Simulation summary

| Compound | Space group | System | Theory | Nearest-neighbour distance d_NN of I (neighbour: Ge), charge +1 [Å] | Distance of the I atom from the lattice site, charge +1 [Å] | Nearest-neighbour distance d_NN of I (neighbour: Ge), charge -1 [Å] | Distance of the I atom from the lattice site, charge -1 [Å] |
|---|---|---|---|---|---|---|---|
| orthorhombic As1 Ge1 Se1 | Pnna | I dopant on a Se site | hybrid DFT (HSE06) | 2.62 | 0.12 | 2.54 | 0.21 |